Task: estimate the LDA result for rhombohedral CuBi (space group R-3m) (lattice fixed to that of CuIn).
Answer: DOS within ~0.2 eV of E_F 0.308 states/eV per atom and average Fermi velocity 14.01 10⁵ m/s

Task: estimate the HSE06@PBE result for orthorhombic Al3B5N8 (space group Pmm2) (pressure: 8 GPa).
Answer: theoretical minimum vertical band gap 3.933 eV